crystal	space group	system	method	remark	result
La$_{2}$Ag$_{4}$ZnGa$_{3}$	P$\bar{4}$m2	neutral La monovacancy, 30-atom cell	BLYP	-	near-Fermi-level density of states (DOS, window half-width ≈ 0.4 eV) 0.635 states/eV per atom
LaPdGa	P-62m	In substituting for Pd (next to 3 Ga and 6 La), 16.7% In	r²SCAN	-	near-Fermi-level density of states (DOS, window half-width ≈ 0.4 eV) 0.597 states/eV per atom
inverse perovskite Ca3TlN	-	-	HSE06	-	near-Fermi-level density of states (DOS, window half-width ≈ 0.4 eV) 0.547 states/eV per atom
Mg$_{9}$LaY$_{2}$	C2/m	-	optB88-vdW	-	near-Fermi-level density of states (DOS, window half-width ≈ 0.4 eV) 0.846 states/eV per atom
ScTi$_{2}$Al$_{4}$	I4/mmm	neutral antisite Ti on the Sc sublattice, 28-atom cell	HSE06	-	near-Fermi-level density of states (DOS, window half-width ≈ 0.4 eV) 0.619 states/eV per atom
Mg$_{2}$In$_{4}$AlZnSn$_{4}$	I222	-	r²SCAN+rVV10	-	near-Fermi-level density of states (DOS, window half-width ≈ 0.4 eV) 0.329 states/eV per atom; MgIn$_{2}$ZnSn$_{2}$–MgIn$_{2}$AlSn$_{2}$ mixing energy (Ibam endmembers as reference) 0.536 meV per atom
La$_{2}$Ni$_{4}$GeSi$_{3}$	P$\bar{4}$m2	neutral Ni monovacancy (site 1 of 3), 30-atom cell	HSE06	-	near-Fermi-level density of states (DOS, window half-width ≈ 0.4 eV) 0.426 states/eV per atom
BaIrO$_{2}$	Cmcm	-	HISS	-	near-Fermi-level density of states (DOS, window half-width ≈ 0.4 eV) 0.263 states/eV per atom
WMnPd14	P4/mmm	neutral Pd vacancy (site 4 of 5), 32-atom cell	HSE06	-	near-Fermi-level density of states (DOS, window half-width ≈ 0.4 eV) 0.588 states/eV per atom; spin polarization ratio near the Fermi energy -8.26 %; total spin moment per cell 9.176 Bohr magnetons; maximum spin magnetic moment on a single atom 4.443 Bohr magnetons
ScTi$_{3}$Fe$_{8}$	R3m	Cr dopant on a Fe site (site 1 of 4), 1 in 24	PBEsol	doubtful	near-Fermi-level density of states (DOS, window half-width ≈ 0.4 eV) 1.076 states/eV per atom; spin polarization ratio near the Fermi energy -9.14 %; total spin moment per cell 28.75 Bohr magnetons; maximum spin magnetic moment on a single atom 1.642 Bohr magnetons
HfCu$_{4}$Al	F$\bar{4}$3m	-	HSE06	-	near-Fermi-level density of states (DOS, window half-width ≈ 0.4 eV) 0.364 states/eV per atom
CaY$_{2}$In$_{9}$	P4/mmm	neutral In monovacancy (site 2 of 4), 24-atom cell	r²SCAN+rVV10	doubtful	near-Fermi-level density of states (DOS, window half-width ≈ 0.4 eV) 0.443 states/eV per atom
Y$_{3}$Ni$_{2}$AuIn$_{3}$	P31m	-	HISS	-	near-Fermi-level density of states (DOS, window half-width ≈ 0.4 eV) 0.424 states/eV per atom
HfWAs2	Pmc21	-	r²SCAN	-	near-Fermi-level density of states (DOS, window half-width ≈ 0.4 eV) 0.356 states/eV per atom
HfZr$_{5}$Sn$_{2}$Ge	Amm2	-	TM	doubtful: the cell isn't fully relaxed	near-Fermi-level density of states (DOS, window half-width ≈ 0.4 eV) 0.563 states/eV per atom; Hf$_{6}$Sn$_{2}$Ge–Zr$_{6}$Sn$_{2}$Ge mixing energy (P$\bar{6}$2m endmembers as reference) -13.82 meV per atom
Ti2Ta2AlC3	P3m1	N substituting for C (site 2 of 6), 16.7% N	rSCAN	-	near-Fermi-level density of states (DOS, window half-width ≈ 0.4 eV) 0.309 states/eV per atom